Calculated properties

rev-vdW-DF2 run on MoS2Te2W (space group No. 156) finished: average volume per atom = 21.5 Å³/atom
PET-OMAD-S (machine-learned potential) run on GeSi2 (space group No. 44) finished: minimum optical phonon frequency ω_min at the Γ point (imaginary modes negative) = 96.64 cm^-1
DFT (PBEsol) run on WMoO6 (space group Imma), at 4 GPa finished: average volume per atom = 13.5 Å³/atom
DFT (PBEsol) run on As3LaO8 (space group No. 8), at p = 3 GPa finished: me* = 1.30 m0